Calculated properties

1. MnFe3Co, (010)-oriented film, slab thickness of about 8 Å, indexed in the ordered cell, Mn atoms nearest the surface replaced with Ni: PBEsol mean distance to the nearest neighbour 2.371 Å, height between the outermost atoms 5.929 Å, distance from a replaced site to the nearest atom of the rest of the film 2.370 Å
2. trigonal ordered In0.5Ga0.5S0.5Se0.5 (P3m1, no. 156), free-standing 2D crystal, 1L: r2SCAN+D3(BJ)-ATM electron effective mass 0.21 m_e
3. tetragonal Ga2SiS (I-42d, no. 122), zinc substituting for gallium (Zn_Ga), 1 out of 20: vdW-DF2 (remark: doubtful: the moment doesn't fit the electron count, so bands are partly filled on this k-mesh) net spin moment of the cell 0.775 μB, largest spin moment on one atom 0.071 μB
4. tetragonal RhCo2Ni (I4/mmm, no. 139): vdW-DF2 magnetic moment 1.20 μB/atom